First-principles data

Crystal  Case  Functional  Remark  Result
TaIr3 (100) (Pm-3m)/Bi (0001) (R-3m) interface  -  r2SCAN+rVV10  -  interface separation energy 2.69 J m-2; shortest film–substrate distance 2.71 Å; contact potential difference Φ(TaIr3) − Φ(Bi) 0.87 eV
Si→Sb substitution at the Sc3Si5(11-20)/Si(001) junction interface  1.12×10¹⁴ atoms/cm²  r2SCAN  an idealized interface; this method failed its lab check  energy at the Si site in bulk Sc3Si5 relative to the main interface site 0.48 eV
Hf5Si3 on Si(110), with segregated Pt  -  r2SCAN with HSE06 band edges  this method failed its lab check  electron barrier height 0.78 eV; hole barrier height 0.33 eV
CaSnO3 (001) (Pnma)/Sb2Se3 (100) (Pnma) junction  -  r2SCAN+rVV10 with HSE06 band edges  -  barrier height for holes going from CaSnO3 to Sb2Se3 -2.75 eV; barrier height for electrons going from Sb2Se3 to CaSnO3 0.12 eV